First-principles data

Sc$_2$Zr$_2$Se$_3$S$_3$ (space group Pm, No. 6) by SevenNet-0 (machine-learned potential) -> polycrystalline shear wave velocity 2.380 km/s, Debye temperature (elastic) 272.6 K
AlGa$_3$Ti$_2$O$_{10}$ (space group Cm, No. 8) by MACE-MPA-0 (machine-learned potential) -> polycrystalline shear wave velocity 3.816 km/s, Debye temperature (elastic) 567.2 K
GaAl3As2Sb2 (space group Cm) by DFT-LDA -> polycrystalline shear wave velocity 2.882 km/s, Debye temperature (elastic) 325.2 K
Mo$_8$Co$_3$Ir$_5$ (space group Fmm2, No. 42) by SevenNet-0 (machine-learned potential) -> polycrystalline shear wave velocity 1.772 km/s, Debye temperature (elastic) 246.4 K
Nb$_3$TaVN$_5$ (space group Cm, No. 8) by MACE-MPA-0 (machine-learned potential) -> polycrystalline shear wave velocity 4.040 km/s, Debye temperature (elastic) 613.5 K
Nb$_3$V$_3$CoRh (space group R3, No. 146) by r2SCAN meta-GGA -> polycrystalline shear wave velocity 3.369 km/s, Debye temperature (elastic) 456.9 K
PbGeO$_4$ (space group Pnc2, No. 30) by MACE-MPA-0 (machine-learned potential) -> polycrystalline shear wave velocity 1.734 km/s, Debye temperature (elastic) 254.8 K
ordered Sc$_2$Te$_{1.75}$Se$_{1.25}$ (space group P1, No. 1) by MACE-MPA-0 (machine-learned potential) -> polycrystalline shear wave velocity 2.313 km/s, Debye temperature (elastic) 250.2 K